YNi2Cu4, (101) film, about 8 Å thick (on the ordered crystal's own axes), with Pd for the outermost Cu
functional: MS-PBEl
remark: doubtful
N(E) within ~0.2 eV of E$_F$: 0.814 states/eV per atom

ZnNi$_4$O$_5$, thin (001)-oriented layer, approx. thickness: 7 Å, orientation: {110} (parent cubic basis), substitution: Co for outermost Ni
functional: TM
N(E) within ~0.2 eV of E$_F$: 0.426 states/eV per atom
spin polarization near the Fermi level: -52.10 %
max. atomic spin moment m$_s$: 2.519 Bohr magnetons

PtAgCu5Al (space group R3m), (11-20) surface, 6.2 Å film
functional: DFT-PBEsol
remark: doubtful
N(E) within ~0.2 eV of E$_F$: 0.363 states/eV per atom

Zn$_2$La$_3$(001) (space group I4/mmm), d$_{slab}$ = 9.5 Å
functional: DFT (LDA)
N(E) within ~0.2 eV of E$_F$: 0.940 states/eV per atom

YScRhPt (space group P4mm)
functional: WC
remark: doubtful
N(E) within ~0.2 eV of E$_F$: 0.489 states/eV per atom
average band velocity magnitude at E$_F$: 5.615 10⁵ m/s

PtCaGeSi$_2$(100) (space group I4mm), d$_{slab}$ = 10.7 Å
functional: MGGAC
N(E) within ~0.2 eV of E$_F$: 0.303 states/eV per atom

ZrTi2SnSe8 (space group C2/m), sheet, 1 layer
functional: DFT (LDA)
N(E) within ~0.2 eV of E$_F$: 0.198 states/eV per atom

SrMg2Zn2 (space group I4/mmm), (100) surface, 8.8 Å film
functional: optB88-vdW
N(E) within ~0.2 eV of E$_F$: 0.707 states/eV per atom

Pt$_2$Ca$_5$(001) (space group C2/c), d$_{slab}$ = 3.7 Å
functional: DFT-r2SCAN
N(E) within ~0.2 eV of E$_F$: 0.444 states/eV per atom

Au$_8$Sb, thin (110)-oriented layer, approximately 13 Å thick, with Pd on the outermost Au sites
functional: DFT-r2SCAN
N(E) within ~0.2 eV of E$_F$: 0.346 states/eV per atom

Cu$_3$Ir(100) (space group P4/nmm), d$_{slab}$ = 8.0 Å
functional: DFT-r2SCAN
N(E) within ~0.2 eV of E$_F$: 0.584 states/eV per atom

Ti3AsSe3 (space group P63/m), (10-10) surface, 8.5 Å film
functional: DFT-HSE06
N(E) within ~0.2 eV of E$_F$: 0.201 states/eV per atom